We ran HISS+SOC on MoSSe (Pnnm) and found that its theoretical minimum vertical band gap is 1.889 eV and its hole effective mass (harmonic mean over directions) is 0.770 mₑ.

We ran N12-SX on LuHOSe (P2₁/m) and found that its theoretical minimum vertical band gap is 3.717 eV.

When the (100) facet of Sr₂Ba₂P₂O (I4/mmm) (4.8-Å-thick slab) is calculated with HSE06, the theoretical minimum vertical band gap is 1.235 eV.

When TcSrO₃ (C2/m) is calculated with HISS, the theoretical minimum vertical band gap is 2.189 eV.